Simulation summary

crystal	symmetry	case	functional	surface energy [J/m2]
Nb1 Pd1 Si1(001) surface	Pnma, no. 62	3.7-Å-thick slab	PET-OMAD-S (machine-learned potential)	2.24